Simulation summary

Task: estimate the r²SCAN result for ordered V₂W₂.₅Mo₀.₅ (space group C2/m, monoclinic).
Answer: shortest V–W distance 2.63 angstrom and shortest W–Mo distance 2.66 angstrom